First-principles data

Compound & Space group & Case & experimental value & Theory & Remark & Result \\
\hline
(11$\bar{2}$0)-oriented SnGe$_{2}$SeTe$_{2}$ surface & P3m1, trigonal & 4.2 Å film & - & LDA & - & E$_{surf}$ 0.34 J/m2 \\
pucherite (BiVO$_{4}$) & - & neutral missing O atom (Va$_\text{O}$) (2-fold site), 48-atom cell & - & PBE & - & net spin magnetization integrated over the cell 2 μB; max. atomic spin moment m$_{s}$ 0.638 μB \\
Sn$_{2}$PtSSe$_{5}$ & Cm, monoclinic & two-dimensional (2D) nanosheet, 2 layers & - & r²SCAN+D3(BJ) & - & mean NN distance 2.505 Å; thickness between the outermost atoms 9.117 Å; average layer spacing d$_{avg}$ 6.107 Å \\
(100)-oriented Ti$_{2}$CSi surface & Imm2, orthorhombic & 8.8 Å film & - & LDA & doubtful: it includes the strain energy of another functional's geometry & E$_{surf}$ 2.52 J/m2 \\
In2AlSb3 & I-4m2 & neutral Sb-on-In antisite, 30-atom cell & - & PBEsol & - & theoretical largest energy gap near the Fermi level 0.307 eV; theoretical gap between the highest occupied and lowest unoccupied levels 0.307 eV \\
CdAl$_{2}$S$_{2}$O$_{2}$ & Imma, orthorhombic & - & - & LDA & - & theoretical bandgap 0.94 eV \\
CaHgBi & F-43m & Zn substituting for Hg, 1 in 8 & - & PBEsol & - & cell length a 7.116 Å; doped-site bond distance d$_{avg}$, averaged over the 8 nearest neighbours 2.985 Å; relative change in volume per atom -1.261 % \\
hexagonal LaCl3 & P63/m & neutral H interstitial, 24-atom cell & - & PBEsol & doubtful: the moment doesn't fit the electron count, so bands are partly filled on this k-mesh & net spin magnetization integrated over the cell 0.858 μB; max. atomic spin moment m$_{s}$ 0.113 μB \\
HfSi & - & film, in (001) orientation,, about 8 Å thick, with Pd for the outermost Hf & - & PBE & - & theoretical bandgap 0.00 eV \\
(0001)-oriented Ni$_{2}$In$_{3}$ surface & P$\bar{3}$m1, trigonal & 10.6 Å film & - & PBE & doubtful: it includes the strain energy of another functional's geometry & E$_{surf}$ 1.09 J/m2 \\
α-Sn & Fd-3m & (110) surface, 4.6 Å film, hydrogen-capped & - & LDA & - & IP 4.92 eV \\
(110)-oriented NiAg surface & Pm$\bar{3}$m, cubic & 4.2 Å film & - & PBEsol & doubtful & spin polarisation near the Fermi level -77.25 % \\
(100)-oriented TiTaGe$_{2}$Si$_{2}$ surface & C2, monoclinic & 4.3 Å film & - & PET-OMAD-S (machine-learned potential) & - & E$_{surf}$ 1.53 J/m2 \\
CoPtSi$_{2}$ & Pmc2$_{1}$, orthorhombic & - & - & PBEsol & - & volume 13.1 Å3/atom \\
Y$_{4}$Bi$_{3}$Sb & Pm$\bar{3}$m, cubic & - & - & PBE & - & v$_{t}$ (polycrystal) 2.111 km s⁻¹; Debye temperature from elastic constants 221.7 K \\
(100)-oriented HfZrO$_{4}$ surface & Pmmn, orthorhombic & 5.3 Å film & - & PBE0@PBE & - & theoretical minimum vertical band gap 4.993 eV \\
TaMoS4 & P-6m2 & Sb substituting for Ta, 14.3% Sb & - & LDA & - & mean density of states in a window of roughly ±0.4 eV centred on E$_{F}$ 0.227 states/eV per atom \\
Ti$_{2}$NbN$_{3}$ & P$\bar{3}$m1, trigonal & - & - & MACE-MPA-0 (machine-learned potential) & - & elastic constant C$_{44}$ 197.1 GPa; Poisson's ratio ν$_{H}$ in the Hill approximation 0.274; v$_{L}$ (polycrystal) 8.496 km s⁻¹; v$_{t}$ (polycrystal) 4.739 km s⁻¹; Debye temperature from elastic constants 730.1 K \\
(001)-oriented Li$_{4}$RhH$_{4}$ surface & I4/m, tetragonal & 8.0 Å film & - & PBEsol & - & mean density of states in a window of roughly ±0.2 eV centred on E$_{F}$ 0.178 states/eV per atom \\
CsK$_{3}$Li$_{2}$La$_{2}$Cl$_{12}$ & P$\bar{4}$m2, tetragonal & - & - & optB88-vdW & doubtful: it includes the strain energy of another functional's geometry & energy relative to the composition-weighted average of Cs$_{2}$LiLaCl$_{6}$ and K$_{2}$LiLaCl$_{6}$ in their Fm$\bar{3}$m forms 0.554 meV/atom \\
(10$\bar{1}$0)-oriented ε-TaN surface & P$\bar{6}$2m, hexagonal & 7.5 Å film & TaN (phase not stated): work function 4.3 eV (film, approximate, gate metal) & PBEsol & - & work function Φ 4.38 eV \\
(110)-oriented chalcopyrite CuAlSe$_{2}$ surface & - & 6.0 Å film & - & r²SCAN0 & - & IP 6.84 eV \\
InAlP$_{2}$ & Cm, monoclinic & - & - & MACE-MPA-0 (machine-learned potential) & - & ΔE$_{f}$ -0.41 eV per atom \\
LaYGeI$_{2}$ & R3m, rhombohedral & two-dimensional (2D) nanosheet, 2 layers & - & HSE06 & doubtful: the run may have ended in a false, metastable or unconverged electronic or spin state & CBM depth below vacuum 4.87 eV \\